First-principles data

At the DFT-PBEsol level, GeHfO3 in R3m, rhombohedral shows a single-crystal elastic constant C13 of 86.17 GPa, a single-crystal elastic constant C33 of 129.7 GPa, a single-crystal elastic constant C44 of 44.64 GPa, a VRH Poisson's ratio of 0.332, a longitudinal acoustic velocity (polycrystalline average) of 5.197 km/s and a shear sound speed (polycrystalline) of 2.606 km/s.